Computed values

With rev-vdW-DF2, we obtain for Au2Ga2Sn [P63/mmc] (remark: doubtful: it includes the strain energy of another functional's geometry) a formation energy of -0.2 eV/atom. With HSE06, we obtain for FeAlGe [P42/mmc] a density of states within about 0.4 eV of the Fermi level of 0.378 states/eV per atom, a shear modulus (Hill average) of 88.50 GPa, a Young's modulus (Hill average) of 223.9 GPa, an elastic constant C11 of 325.8 GPa, an elastic constant C12 of 42.30 GPa and an elastic constant C13 of 79.22 GPa. Calculations on a neutral C vacancy (4-fold site) in WSiC2 [R3m] (28-atom cell, from the pure elements) with LAK (remark: doubtful: it includes the strain energy of another functional's geometry) yield a formation energy of -0.1 eV. With TM, we obtain for Zr3Ni2PdAl3 [P-62m] a reflectance at 589 nm of 59.75 %, a refractive index at 589 nm of 3.592, an extinction coefficient at 589 nm of 3.823, a refractive index at 193 nm of 1.610 and an extinction coefficient at 193 nm of 1.854. Calculations on the (10-10) surface of Sc2Au3In [P-3m1] (12.3 Å film) with mBEEF yield a density of states within about 0.2 eV of the Fermi level of 0.503 states/eV per atom. Calculations on the (110) surface of C49 TiSi2 [Cmcm] (6.8 Å film) with PBEsol+DMFT yield a largest lasting moment of a d shell in the paramagnet of 0.251 μB, a largest instantaneous moment of a d shell of 1.669 μB and a mass enhancement of the quasiparticles of 1.172. With PET-OMat-S (machine-learned potential), we obtain for NiPt₄Co [#123] a formation energy of -0.1 eV/atom. Calculations on a neutral missing Sn atom (v_Sn) in SnCd₃Se₄ [#123] (cell size N_atoms = 32) with HSE06 yield a density of states within about 0.4 eV of the Fermi level of 0.112 states/eV per atom.